Calculated properties

At the r²SCAN level, BeAl$_2$SiO$_6$ (space group #62) shows a net spin moment of 0.00 μB per atom.

According to r²SCAN, Rb$_2$Zn$_3$Sn$_2$S$_8$ (space group #5) has a net spin moment of 0.00 μB per atom.